According to r2SCAN, FrTaF6 (R-3) has a number of 5d electrons per tantalum atom in filled states of 2.0, a mean energy of the filled tantalum 5d states measured from the valence band edge of -2.64 eV, a number of 2p electrons per fluorine atom in filled states of 5.5 and a mean energy of the filled fluorine 2p states measured from the valence band edge of -1.13 eV.

At the r2SCAN level, HfNiSb (F-43m) shows a number of 5d electrons per hafnium atom in filled states of 3.2, a Hf 5d-band center vs. EF (occupied states) of -3.66 eV, a number of 3d electrons per nickel atom in filled states of 8.9, a Ni 3d-band center vs. EF (occupied states) of -3.39 eV, a number of 5s electrons per antimony atom in filled states of 1.5 and a Sb 5s-band center vs. EF (occupied states) of -11.59 eV.

According to r2SCAN, Cu3Ag (R-3m) has a number of 3d electrons per copper atom in filled states of 9.8, a Cu 3d-band center vs. EF (occupied states) of -2.79 eV, a number of 4d electrons per silver atom in filled states of 9.8 and an Ag 4d-band center vs. EF (occupied states) of -5.29 eV.

At the r2SCAN level, La2Co3Ge5 (Ibam) shows a number of 5d electrons per lanthanum atom in filled states of 2.3, a La 5d-band center vs. EF (occupied states) of -2.89 eV, a number of 4f electrons per lanthanum atom in filled states of 0.2, a La 4f-band center vs. EF (occupied states) of -1.74 eV, a number of 3d electrons per cobalt atom in filled states of 7.9 and a Co 3d-band center vs. EF (occupied states) of -1.58 eV.

At the r²SCAN+rVV10 level, Ca5Sn2Bi2 (Cmce) shows a number of 6p electrons per bismuth atom in filled states of 4.8 and a Bi 6p-band center vs. EF (occupied states) of -1.54 eV.

According to r²SCAN+rVV10, In4SnTe3 (I4/mcm) has a number of 5s electrons per indium atom in filled states of 1.6, an In 5s-band center vs. EF (occupied states) of -4.37 eV, a number of 5p electrons per indium atom in filled states of 1.4, a number of 5s electrons per tin atom in filled states of 1.9, a Sn 5s-band center vs. EF (occupied states) of -6.63 eV and a number of 5p electrons per tin atom in filled states of 1.9.

At the r2SCAN level, Ba2SrUO6 (Fm-3m) shows a number of 2p electrons per oxygen atom in filled states of 4.9 and a mean energy of the filled oxygen 2p states measured from the valence band edge of -1.72 eV.

According to r2SCAN, LaAgTiO4 (P4/nmm) has a number of 4d electrons per silver atom in filled states of 9.9, a mean energy of the filled silver 4d states measured from the valence band edge of -1.66 eV, a number of 5d electrons per lanthanum atom in filled states of 1.1, a mean energy of the filled lanthanum 5d states measured from the valence band edge of -2.24 eV, a number of 4f electrons per lanthanum atom in filled states of 0.2 and a mean energy of the filled lanthanum 4f states measured from the valence band edge of -1.37 eV.

At the r2SCAN level, Ba2AgAu4Ga3 (P-4m2) shows a number of 5p electrons per barium atom in filled states of 6.0, a Ba 5p-band center vs. EF (occupied states) of -13.71 eV, a number of 4d electrons per silver atom in filled states of 9.9, an Ag 4d-band center vs. EF (occupied states) of -4.75 eV, a number of 5d electrons per gold atom in filled states of 9.7 and an Au 5d-band center vs. EF (occupied states) of -4.83 eV.

At the r²SCAN+rVV10 level, Mo2Sb2O11 (R-3m) shows a number of 4d electrons per molybdenum atom in filled states of 3.4, a mean energy of the filled molybdenum 4d states measured from the valence band edge of -4.29 eV, a number of 5s electrons per antimony atom in filled states of 0.6, a mean energy of the filled antimony 5s states measured from the valence band edge of -8.84 eV, a number of 5p electrons per antimony atom in filled states of 1.0 and a mean energy of the filled antimony 5p states measured from the valence band edge of -5.38 eV.

According to r2SCAN, TlBa2O3Br (P4/nmm) has a number of 6s electrons per thallium atom in filled states of 0.8, a mean energy of the filled thallium 6s states measured from the valence band edge of -5.79 eV, a number of 6p electrons per thallium atom in filled states of 0.8, a mean energy of the filled thallium 6p states measured from the valence band edge of -3.17 eV, a number of 5p electrons per barium atom in filled states of 5.9 and a mean energy of the filled barium 5p states measured from the valence band edge of -11.73 eV.

At the r2SCAN level, YSn5 (Pmmn) shows a number of 4d electrons per yttrium atom in filled states of 2.3, an Y 4d-band center vs. EF (occupied states) of -2.28 eV, a number of 5s electrons per tin atom in filled states of 1.5, a Sn 5s-band center vs. EF (occupied states) of -6.82 eV, a number of 5p electrons per tin atom in filled states of 2.4 and a Sn 5p-band center vs. EF (occupied states) of -3.10 eV.

According to r2SCAN, BaMg2In4Al (R-3m) has a number of 5p electrons per barium atom in filled states of 6.0, a Ba 5p-band center vs. EF (occupied states) of -14.05 eV, a number of 5s electrons per indium atom in filled states of 1.4, an In 5s-band center vs. EF (occupied states) of -5.08 eV, a number of 5p electrons per indium atom in filled states of 2.5 and an In 5p-band center vs. EF (occupied states) of -2.64 eV.

At the r2SCAN level, Cu2SeS3 (Pm) shows a number of 3d electrons per copper atom in filled states of 9.6, a Cu 3d-band center vs. EF (occupied states) of -2.77 eV, a number of 4p electrons per selenium atom in filled states of 4.3, a Se 4p-band center vs. EF (occupied states) of -4.15 eV, a number of 3p electrons per sulfur atom in filled states of 4.5 and a S 3p-band center vs. EF (occupied states) of -4.40 eV.

At the r2SCAN level, Hf4InAlC2 (P-6m2) shows a number of 3p electrons per aluminum atom in filled states of 2.2, an Al 3p-band center vs. EF (occupied states) of -2.23 eV, a number of 2p electrons per carbon atom in filled states of 3.3 and a C 2p-band center vs. EF (occupied states) of -3.55 eV.

At the r²SCAN+U level, cubic perovskite BaNpO3 shows a number of 2p electrons per oxygen atom in filled states of 4.9 and a mean energy of the filled oxygen 2p states measured from the valence band edge of -3.40 eV.

At the r2SCAN level, TmRuB2 (Pnma) shows a number of 5d electrons per thulium atom in filled states of 2.1, a Tm 5d-band center vs. EF (occupied states) of -2.96 eV, a number of 4d electrons per ruthenium atom in filled states of 7.1, a Ru 4d-band center vs. EF (occupied states) of -2.90 eV, a number of 2p electrons per boron atom in filled states of 2.5 and a B 2p-band center vs. EF (occupied states) of -4.04 eV.

At the r2SCAN level, cesium zinc borate fluoride (CsZn2(BO3)F2) (R32) shows a number of 5p electrons per cesium atom in filled states of 6.0, a mean energy of the filled cesium 5p states measured from the valence band edge of -5.79 eV, a number of 3d electrons per zinc atom in filled states of 9.9, a mean energy of the filled zinc 3d states measured from the valence band edge of -3.80 eV, a number of 2p electrons per boron atom in filled states of 1.0 and a mean energy of the filled boron 2p states measured from the valence band edge of -4.58 eV.

At the r2SCAN level, Sc6Cu5Ge (Immm) shows a number of 3d electrons per scandium atom in filled states of 1.9, a Sc 3d-band center vs. EF (occupied states) of -2.00 eV, a number of 3d electrons per copper atom in filled states of 9.7, a Cu 3d-band center vs. EF (occupied states) of -3.35 eV, a number of 4s electrons per germanium atom in filled states of 1.5 and a Ge 4s-band center vs. EF (occupied states) of -8.99 eV.

According to r²SCAN+rVV10, C30H22N2S6 (P-1) has a number of 3p electrons per sulfur atom in filled states of 4.0 and a mean energy of the filled sulfur 3p states measured from the valence band edge of -3.14 eV.

At the r²SCAN+U level, Bi2FeInO6 (R3) shows a number of 6s electrons per bismuth atom in filled states of 1.7, a mean energy of the filled bismuth 6s states measured from the valence band edge of -8.25 eV, a number of 6p electrons per bismuth atom in filled states of 1.3, a mean energy of the filled bismuth 6p states measured from the valence band edge of -3.41 eV, a number of 3d electrons per iron atom in filled states of 5.6 and a mean energy of the filled iron 3d states measured from the valence band edge of -5.65 eV.

According to r2SCAN, CaPdAuGe (P4/nmm) has a number of 4p electrons per germanium atom in filled states of 3.2 and a Ge 4p-band center vs. EF (occupied states) of -3.41 eV.

According to r2SCAN, Tb3GaO6 (Cmc21) has a number of 5d electrons per terbium atom in filled states of 1.2, a mean energy of the filled terbium 5d states measured from the valence band edge of -2.29 eV, a number of 4s electrons per gallium atom in filled states of 0.5, a mean energy of the filled gallium 4s states measured from the valence band edge of -5.14 eV, a number of 4p electrons per gallium atom in filled states of 0.8 and a mean energy of the filled gallium 4p states measured from the valence band edge of -3.02 eV.

At the r2SCAN level, MoRu (Cmmm) shows a number of 4d electrons per molybdenum atom in filled states of 5.1, a Mo 4d-band center vs. EF (occupied states) of -2.87 eV, a number of 4d electrons per ruthenium atom in filled states of 7.2 and a Ru 4d-band center vs. EF (occupied states) of -2.83 eV.